Computed values

rocksalt lead selenide, silicon substitutional on lead (Si_Pb); hybrid DFT (HSE06) (remark: spin-orbit coupling matters here, and is left out; this method missed its lab check); transition level above valence band (+2/0): 0.51 eV; transition level below conduction band (+2/0): 0.21 eV
beta-silicon nitride, magnesium–hydrogen defect pair (Mg_Si–Hᵢ), net magnetization 1 μB (q = 0), 0 μB (q = -1), metastable geometry for q = -1; HISS (remark: from an extrapolated curve; such barriers missed their lab check, and real ones can be far lower); classical capture barrier from the configuration-coordinate curves (hole capture at charge -1): 0.05 eV
SiO₂(101) surface (α-cristobalite) bearing 4.9 OH/nm² as single silanols, reaction O-AlMe2* + O3 → O-AlMe(OOOMe)* (oxidant's insertion; following O-H* + AlMe3 → O-AlMe2* + CH4; the grafted Al is bonded to one O and one OH of the surface), surface supercell of 1.63 nm²; r2SCAN+rVV10; zero-point correction to the transition-state energy (relative to the separated reactants): -0.03 eV; zero-point correction to the reaction energy (from the separated reactants to the product): 0.16 eV
β-gallium oxide in C2/m, lithium–nitrogen defect pair (Li_Ga–N_O), charge +2, spin 1/2, on the Ga site with 4 O at a mean 1.84 Å and the O site with 3 Ga at a mean 1.87 Å, about C1 symmetry, nucleus: O with 1 N at 1.34 Å, 1 Li at 1.88 Å and 1 Ga at 2.15 Å, 1.34 Å from the atom with the most spin; DD-PBE0 on HSE06 geometries; isotropic ¹⁷O hyperfine coupling a: -20.4 MHz; axial ¹⁷O hyperfine coupling b (A∥ = a + 2b): -34.5 MHz; quadrupole coupling eQVzz/h of ¹⁷O: -13.2 MHz; net spin on the atom (in its Voronoi cell): 0.183 electrons